First-principles data

[DFT-r2SCAN] Nb3Al2Mo4 (No. 164), -1.5% uniaxial strain along [1-100]: length of lattice vector a = 4.491 Å, unit-cell edge length c = 8.298 Å, mass per unit volume = 8.116 g/cc, average distance from each atom to its closest neighbor = 2.647 Å, shortest center-to-vertex distance in the Nb coordination polyhedron = 2.656 Å, maximum first-shell bond length around niobium = 3.233 Å
[RPA@r2SCAN] SbN3 (No. 146): formation energy = 1.26 eV atom⁻¹
[DFT-r2SCAN] Zr2TaNbGe2 (Immm), +2.4% biaxial strain in the (001) plane: computed E_gap = 0.00 eV
[revTPSS] LuGa2Al2 (No. 139): V/N = 17.2 Å³/atom
[PET-OMat-S (machine-learned potential)] SnSi7C2 (No. 44): frequency of the lowest Γ-point optical mode (negative values denote imaginary frequencies) = 50.60 cm^-1
[DFT-PBEsol] TaMo2B2 (No. 127): V/N = 11.6 Å³/atom
[r2SCAN+D4] C6F8O4 (No. 2), at 3 GPa (remark: doubtful): harmonic mean of the directional hole effective masses = 8.084 m₀
[PET-OMat-S (machine-learned potential)] Mn2Rh3Sb (No. 164): formation energy = -0.30 eV atom⁻¹
[DFT-r2SCAN] In7GaSb8 (No. 115), -1.6% uniaxial strain along [110]: strain energy E_s = 1.007 meV/atom, applied uniaxial stress (σ > 0 for tension) = -0.608 GPa
[DFT-HSE06] LiCr2IO6 (No. 146): mass per unit volume = 5.124 g/cc, average distance from each atom to its closest neighbor = 1.968 Å, length of lattice vector a = 5.274 Å, unit-cell edge length c = 13.47 Å, average Cr-site bond length (6 nearest neighbors) = 1.992 Å
[DFT (LDA)] Cd2HgZnTe4 (Pm): electron effective mass = 0.04 m₀
[DFT-r2SCAN] Sc2Bi2TeSe (No. 99), -1% biaxial strain in the (100) plane: unit-cell edge length c = 8.644 Å, mass per unit volume = 7.609 g/cc, average distance from each atom to its closest neighbor = 2.885 Å, shortest center-to-vertex distance in the Te coordination polyhedron = 2.862 Å, maximum first-shell bond length around tellurium = 3.075 Å, strain perpendicular to the (100) plane = 1.021 %
[DD-PBE0] C18H10F6 (P-1), at 2 GPa: computed E_gap = 2.41 eV
[DFT (LDA)] cubic CdTiO3 (remark: doubtful: it includes the strain energy of another functional's geometry): E − E(Pna21) = 204.8 meV/atom
[PET-OMat-S (machine-learned potential)] Sc4CuAuAg6 (No. 107): elastic stiffness c44 = 47.46 GPa, Hill-averaged Poisson ratio = 0.321, isotropic aggregate V_P = 4.170 km s⁻¹, transverse sound velocity v_t of the polycrystalline aggregate = 2.141 km s⁻¹, Debye temperature from elastic constants = 269.9 K
[DFT (LDA)] Pt4Cd3Al (No. 139): V/N = 15.7 Å³/atom
[HSE03] Pd2Au2Al (No. 139): computed E_gap = 0.00 eV
[RPA@PBEsol] Fe2InSi (No. 123) (remark: doubtful: it includes the strain energy of another functional's geometry): formation energy = 0.02 eV atom⁻¹
[DFT-r2SCAN] YAgSn (No. 186), +1.2% biaxial strain in the (0001) plane: V/N = 24.2 Å³/atom
[TPSS] Na3Cl2Br (No. 164): computed smallest valence-to-conduction band gap at the same k-point = 4.650 eV
[LAK] Mn2CoSn (F-43m), at 10 GPa: computed E_gap = 0.00 eV
[PET-OMat-S (machine-learned potential)] Zr6CN4O (No. 5), -3% biaxial strain in the (001) plane: V/N = 11.9 Å³/atom
[DFT-PBEsol] LiMgCoPb (No. 216): mass per unit volume = 7.805 g/cc, average distance from each atom to its closest neighbor = 2.739 Å, length of lattice vector a = 6.325 Å, average Co-site bond length (8 nearest neighbors) = 2.739 Å
[DFT-PBEsol] RbLiSe (No. 129), +2.4% uniaxial strain along [100], other dimensions held: frequency of the lowest Γ-point optical mode (negative values denote imaginary frequencies) = 65.57 cm^-1, average high-frequency dielectric constant = 4.190, long-wavelength index of refraction (isotropic average) = 2.047
[PET-OMAD-S+D3(BJ) (machine-learned potential)] CdS (No. 136): formation energy = -0.61 eV atom⁻¹; vs experimental value: CdS (α (hexagonal), P63mc): formation enthalpy -162 kJ/mol (298 K)
[DFT-r2SCAN] CrRu2 (No. 12), +2.4% biaxial strain in the (001) plane: maximum first-shell bond length around ruthenium = 2.736 Å, strain perpendicular to the (001) plane = -1.939 %
[DFT-HSE06] CdSiP2 (No. 115) (remark: doubtful: it includes the strain energy of another functional's geometry): formation energy = -0.15 eV atom⁻¹; vs experimental value: CdSiP2 (I-42d): formation enthalpy -108.8 kJ/mol
[MACE-MPA-0 (machine-learned potential)] CaCd2O3 (No. 65) (remark: without LO-TO splitting): highest optical phonon frequency at Γ = 548 cm^-1
[DFT-r2SCAN] SnGe4 (R-3m): V/N = 25.2 Å³/atom
[DFT-PBEsol] Sn2TiO4 (No. 135), +1.5% uniaxial strain along [110]: V/N = 15.3 Å³/atom
[HSE12s] Rh2CoBi (No. 139), spins 120° spiral: magnetization M = 0.00 Bohr magnetons per atom
[DFT-r2SCAN] Sc2PdCu (Fm-3m): computed E_gap = 0.00 eV